{"formula": "molybdenum phosphide (MoP)", "sg": "P63/mmc, no. 194", "case": "(10-10) facet, 11.1 Å slab", "xc": "revPBE", "workfunction [eV]": 4.9}
{"formula": "AlInGa2S6", "sg": "R3, no. 146", "xc": "WC", "theoretical energy gap [eV]": 0.9}
{"formula": "CsRbNaScF6", "sg": "F-43m, no. 216", "case": "K_{Cs} center, 1 of 4 replaced", "xc": "PBEsol", "lattice constant a [Å]": 8.649, "average distance from the impurity site to the 12 nearest atoms [Å]": 3.004, "change in average atomic volume [%]": -1.594}
{"formula": "cesium monoxide (Cs2O)", "sg": "Pnnm, no. 58", "case": "(001) facet, 4.2 Å slab", "xc": "PBEsol+D3", "E_vac − E_VBM [eV]": 0.8}